Calculated properties

We ran HSE06 hybrid DFT on InAlB2SbP3 [Pmm2] and found that its ΔH_mix relative to InAlB2P4 (Pmm2) and InAlB2Sb4 (Pmm2) is 37.03 meV atom⁻¹.